Computed values

compound, system, functional, remark, vibrational frequency of S in the fixed host (lower of two modes across the path) [cm⁻¹], vibrational frequency of S in the fixed host (higher of two modes across the path) [cm⁻¹]
TS geometry for migration of atomic sulfur into Ru(10-10), "S at 1.4 atoms/nm², between the most stable on-surface site and the most stable site in the 2.15–4.3 Å subsurface region", rev-vdW-DF2, "rough, as the saddle is mainly a motion of other atoms; the saddle leads to a state with a displaced host atom", 374, 431